Calculated properties

## palmierite-type strontium orthovanadate
r2SCAN meta-GGA results
ΔH_f: -3.13 eV/atom

## Y3Cu2PdIn3 (space group P-62m)
TM results
ΔH_f: -0.57 eV/atom

## Ge2SSe (space group R-3m)
r2SCAN meta-GGA results
ΔH_f: -0.14 eV/atom

## Li3Cl2At (space group Imm2)
r²SCAN+D3(BJ) results
remark: doubtful: it includes the strain energy of another functional's geometry
ΔH_f: -1.84 eV/atom